DFT results

Q: What does DFT-r2SCAN give for an In atom occupying an Ta site in amorphous Ru37Ta37N26 (averaged over sites) (remark: a learned potential made the glass)?
A: The Bader charge on the In atom is 0.82 e, the volume of the Bader basin of In is 15.2 Å3, the magnetic moment on In is 0 μB and the dNN of In is 2.31 Å.